1. Sn2GeSi3N8 (Pm): PET-OMat-S (machine-learned potential) incompressibility 133 GPa
2. antiperovskite Ca3PbO: DFT (LDA) incompressibility 66 GPa